Simulation summary

Cs2SbO3F (space group I4mm) by r2SCAN+D3(BJ) -> calculated band gap 1.4 eV
Hf2TiSe3Te3 (space group P3m1), uniaxial [11-20] strain of +3% by HSE06+D3(BJ) -> calculated band gap 0.0 eV